DFT results

1. hexagonal Cl8 Ge3 Sn1 (P-6m2): DFT-PBE theoretical Eg 2.02 eV
2. LaAg2In (Fm-3m), +2.25% biaxial strain in the (110) plane: LAK theoretical Eg 0.00 eV
3. orthorhombic Si4 Ti3 Zr1 (Pmm2): RPBE average DOS within approximately ±0.2 eV of the Fermi level 0.470 states/eV per atom
4. tetragonal C2 Hf1 Ta1 (P4/mmm): DFT-PBEsol stiffness matrix element C13 118.6 GPa, stiffness matrix element C33 670.1 GPa, stiffness matrix element C44 189.1 GPa, Hill-averaged Poisson ratio 0.209, longitudinal sound velocity vl (polycrystalline) 6.534 km/s, shear sound speed (polycrystalline) 3.965 km/s
5. Ga3AgSn (R3m): PET-OMat-S (machine-learned potential) (remark: doubtful: it relaxed to a cell whose proportions differ from the given one's by over 8%) formation energy 0.04 eV atom⁻¹
6. tetragonal Co1 Pd1 Si2 (P4/mmm): PET-OMat-S (machine-learned potential) stiffness matrix element C44 17.76 GPa, Hill-averaged Poisson ratio 0.431, longitudinal sound velocity vl (polycrystalline) 5.173 km/s, shear sound speed (polycrystalline) 1.798 km/s, Debye temperature from elastic wave velocities 262.4 K
7. orthorhombic Ba1 Ni1 O3 Sr1 (Imm2): DFT-PBEsol maximum site-projected spin moment 0.126 μ_B
8. trigonal Co2 Ru1 Si6 (P-3m1): DFT-PBE formation energy -0.40 eV atom⁻¹
9. trigonal As2 Ga1 In1 (P3m1), pressurized to 4 GPa: DFT-PBE V/N 25.0 Å^3/atom
10. rhombohedral Al1 In1 P1 Sb1 (R3m): DFT (LDA) theoretical direct gap Eg,dir 0.179 eV
11. trigonal Nb1 S2 Se2 W1 (P3m1): DFT (LDA) average DOS within approximately ±0.4 eV of the Fermi level 0.426 states/eV per atom
12. CrF2 (P21/c), +2.25% uniaxial strain along [100], other dimensions held: DFT-PBEsol magnetization M 1.33 Bohr magnetons per atom
13. W4RuNi (R-3m): DFT-PBEsol formation energy 0.82 eV atom⁻¹
14. monoclinic O3 Sn2 Zn1 (C2/m): PBEsol+D3(BJ) theoretical direct gap Eg,dir 1.664 eV
15. orthorhombic O6 Sn5 Zn1 (Pmm2), +1% uniaxial strain parallel to [010]: r²SCAN+D3(BJ) cell parameter a 3.763 angstrom, b 11.54 angstrom, lattice parameter c 4.735 angstrom, ρ_calc 6.095 g/cm3, mean nearest-neighbour distance 2.138 angstrom, min. Zn–1NN distance 1.970 angstrom
16. tetragonal Al2 Bi1 Se4 (P4/nnc): MS2 theoretical direct gap Eg,dir 2.585 eV
17. tetragonal La1 Li1 O7 P2 (I-4m2): revPBE (remark: doubtful: it includes the strain energy of another functional's geometry) formation energy -1.96 eV atom⁻¹
18. wurtzite BeTe (P6_3mc): LAK theoretical direct gap Eg,dir 3.344 eV [measured: BeTe (zinc blende, F-43m): smallest direct gap = 4.1 eV (300 K, optical reflection)]
19. rhombohedral Al2 As3 Ga3 N2 (R3m): DFT (r2SCAN) theoretical Eg 0.00 eV
20. orthorhombic Ba2 O6 Ti1 Zr1 (Pmm2), +1% biaxial strain parallel to (010): DFT-PBE conduction-band effective mass 0.77 m_e
21. Re1 S2 Se2 W1, two-dimensional (2D) nanosheet: DFT-PBEsol (remark: doubtful) work function φ 4.54 eV
22. orthorhombic Li4 O4 Si1 (Cmcm): DFT-PBEsol shear sound speed (polycrystalline) 4.766 km/s, Debye temperature from elastic wave velocities 757.8 K
23. tetragonal Ge1 Pd1 Ru1 (P4/nmm), -1.5% biaxial strain parallel to (001): DFT-PBE magnetization M 0.10 Bohr magnetons per atom
24. VS2, sheet, -2.4% biaxial strain in its plane: hybrid DFT (HSE06) theoretical Eg 0.00 eV
25. hexagonal Au2 Cu1 Sn3 (P6_3/mcm), +1% biaxial strain parallel to (0001): PET-MAD-S 1.6 (machine-learned potential) ΔE vs. the undeformed cell 1.671 meV atom⁻¹, average in-plane stress (tensile positive) 1.229 GPa
26. rhombohedral Ni1 Pd1 (R-3m): DFT-PBEsol ρ_calc 10.76 g/cm3, mean nearest-neighbour distance 2.589 angstrom, cell parameter a 2.655 angstrom, lattice parameter c 12.52 angstrom, mean distance d_avg of the 12 nearest atoms from the Pd site 2.622 angstrom
27. rhombohedral C1 Nb1 S1 Y1 (R3m), pressurized to 6 GPa: DFT (r2SCAN) average DOS within approximately ±0.2 eV of the Fermi level 0.244 states/eV per atom, Fermi velocity averaged over the Fermi surface 3.428 10⁵ m/s
28. MoAlGe (P3212), +2.4% biaxial strain in the (0001) plane: DFT (LDA) theoretical Eg 0.00 eV
29. orthorhombic Cd3 Hg1 S1 Te3 (Imm2): DFT (LDA) V/N 30.4 Å^3/atom
30. monoclinic Cd1 Mg2 Se4 Zn1 (Pm): DFT-PBEsol theoretical direct gap Eg,dir 1.380 eV
31. orthorhombic Ga1 In1 S1 Te1 (Pmn2_1): DFT-PBEsol d_max from Te to its first coordination shell 2.690 angstrom
32. orthorhombic Ge6 Ti2 W1 (C222), (001) plane strained biaxially by +3%, remaining dimensions unchanged: DFT (LDA) average DOS within approximately ±0.2 eV of the Fermi level 0.347 states/eV per atom